ScFe₄Al [F-43m] by r²SCAN -> interband ε2 at 3 eV 15, interband ε2 at 5 eV 9.0
Y3GaS2 [Immm] by r²SCAN -> interband ε2 at 0.5 eV 17, interband ε2 at 0.75 eV 24, interband ε2 at 1 eV 22, interband ε2 at 1.25 eV 20, interband ε2 at 1.5 eV 14, interband ε2 at 2 eV 11
Mg6Pd2Ga [Immm] by r²SCAN -> interband ε2 at 3 eV 6.5, interband ε2 at 5 eV 2.7
IrZn₄ [Im-3m] by r²SCAN -> interband ε2 at 0.5 eV 27, interband ε2 at 0.75 eV 19, interband ε2 at 1 eV 12, interband ε2 at 1.25 eV 8.8, interband ε2 at 1.5 eV 8.9, interband ε2 at 2 eV 13